First-principles data

With DFT-r2SCAN, we obtain for Au4 Mg5 Zr1 (space group P4/mmm) a volume of 19 Å³ per atom.
Calculations on Ir1 La2 Ni1 (space group P2$_1$/m) with DFT-r2SCAN yield a volume of 23 Å³ per atom.
With r2SCAN+rVV10, we obtain for Ba1 Cl6 Mg1 Rb2 (space group P2$_1$/c) a volume of 30 Å³ per atom.
Calculations on Li4MnCr3O8 (space group C2/m) with r2SCAN+U yield a volume of 9 Å³ per atom.